Simulation summary

r²SCAN with HSE06 band edges gives phosphorus-site silicon in BaP₈ in P1̄, no. 2 (atomic position 2i: 0.1, 0.73, 0.96) an unpaired electron number in the q = +1 state of 0.00, an unpaired electron number in the q = 0 state of 1 and an unpaired electron number in the q = -1 state of 0.00. r²SCAN+rVV10 with HSE06 band edges predicts that antimony-site carbon in Ba₂AgSb in Fm3̄m, no. 225 has an unpaired electron number in the q = 0 state of 1 and an unpaired electron number in the q = -1 state of 0.00.